hafnium oxydifluoride (HfOF2) (space group P4/mmm, tetragonal) (at 3 GPa) was studied in MACE-MPA-0 (machine-learned potential), where its mean atomic volume equals 16.9 A^3/atom. Within vdW-DF-cx, HfSi3C2Ge2 (space group P3m1, trigonal) is found to have a mean atomic volume of 15.2 A^3/atom.